First-principles data

Compound & System & Method & Remark & Result \\
\hline
amorphous Al2O3 with 7.2 OH/nm² & reaction [C2H3O2]* + Mo(cht)(CO)3 → [C2H3O2]Mo(cht)(CO)2* + CO (Mo(cht)(CO)3 = tricarbonyl(cycloheptatriene)molybdenum) at a full inhibitor layer of acetic acid (bound by AcOH + OH* → C2H3O2* + H2O; 5.4 per nm²), A = 1.11 nm² per cell & optB88-vdW//r2SCAN+rVV10 & not checked against measurements; one patch of a glass that a learned potential made; the reference layer relaxed to a lower form; the slab has a lower form & final-state energy with products adsorbed, relative to reactants at infinite separation 0.33 eV; reaction energy from the separated reactants to the separated products 0.65 eV \\
reaction hfac* + O* → CF3C(O)CC(CF3)O* + OH* on Ru(0001) & hfac: hexafluoroacetylacetonate & rev-vdW-DF2 & not checked against measurements & reaction energy with each species adsorbed separately 0.75 eV \\
amorphous Si3N4 surface with 4.3 NH2 nm⁻² and 4.3 NH nm⁻² & reaction Ru(tmm)(CO)3 → Ru(tmm)(CO)2* + CO (Ru(tmm)(CO)3 = tricarbonyl(trimethylenemethane)ruthenium) at a full inhibitor layer of hexafluoroacetylacetone (enol) (bound by Hhfac + NH2* → C5HO2F6* + NH3; 1.7 per nm²), A = 1.16 nm² per cell & r2SCAN+rVV10 & not checked against measurements; its edge-sharing tetrahedra may be unusually reactive; one patch of a glass that a learned potential made; the slab has a lower form & final-state energy with products adsorbed, relative to reactants at infinite separation 1.60 eV; reaction energy from the separated reactants to the separated products 1.30 eV \\
CH2N* dissociation to HCN* + H* at the (110) surface of tungsten & - & RPBE//rev-vdW-DF2 & not checked against measurements & reaction energy with each species adsorbed separately -0.79 eV \\
clean Si(001)-2x1 with its in-plane lattice constant changed by −1.5% & reaction Ge2H6(g) → GeH3* + GeH3* (dissociative adsorption; the two halves go to facing atoms of two dimer rows) at whichever two nearby dimer atoms give the lowest path (bare Si and bare Si), A = 2.29 nm² per surface cell & HSE06-D3(BJ)//r2SCAN+rVV10 & not checked against measurements; a state with two lone dangling bonds may have a lower, spin-polarized form & reaction energy from separated reactants to product -2.28 eV \\
*AlClI2 → *AlClI + *I on Al3Ti(110) (Al-terminated) & - & optB88-vdW//rev-vdW-DF2 & this method puts whole depositions too far uphill & reaction energy with each species adsorbed separately 0.02 eV \\
Nb(110) with a terrace Cl coverage of 0.8 nm⁻² & etch step *NbOCl2 + *Cl → NbOCl3(g) (the Nb is an adatom, and takes Cl from the terrace), surface area of 1.23 nm² per cell & r2SCAN+rVV10 & not checked against measurements & ΔE_rxn (to separated products) 5.78 eV; surface reaction energy before product desorption 0.34 eV; energy change on desorption of the gaseous product 5.44 eV; E_rxn to the adsorbed product (lowest-energy configuration found) 0.00 eV; E_des (from the most stable adsorbed form found) 5.78 eV \\
the reaction Co(EtCp)* + O* → Co(cyclo[C(CHCH3)CHCHCHCH])* + OH* on Co(0001) & - & RPBE//rev-vdW-DF2 & this method puts whole depositions too far uphill & reaction energy with each species adsorbed separately 1.18 eV \\
AlN(0001), with NH2 on three in four of the top Al atoms and NH3 on the rest & reaction N-H* + MoOF4 → N-MoOF3* + HF, 1.00 nm² cell & rev-vdW-DF2//r2SCAN+rVV10 & not checked against measurements; other bonds change too; the polar slab has an unscreened field & final-state energy with products adsorbed, relative to reactants at infinite separation -1.17 eV; reaction energy from the separated reactants to the separated products -0.52 eV; gaseous product desorption energy 0.65 eV \\
reaction Mo((CH3)3CN)2(C2H5)Cl* → Mo((CH3)3CN)2Cl* + C2H5* on Mo(110) & - & optB88-vdW//rev-vdW-DF2 & this method puts whole depositions too far uphill; a bond is so stretched that an adsorbate may be little more than its pieces & reaction energy with each species adsorbed separately -0.30 eV \\
the reaction SiHF2* → SiHF* + F* on Si-terminated hexagonal MoSi2(10-11) & - & r2SCAN+rVV10//rev-vdW-DF2 & not checked against measurements; the surface itself rearranges; a pose with a barely broken bond is lower & reaction energy with each species adsorbed separately -0.07 eV \\
the reaction CH3C(C)CH2* → CH3C(C)CH* + H* on Si-terminated TaSi2(10-12) & - & r2SCAN+rVV10//rev-vdW-DF2 & not checked against measurements; the surface itself rearranges & reaction energy with each species adsorbed separately -0.42 eV \\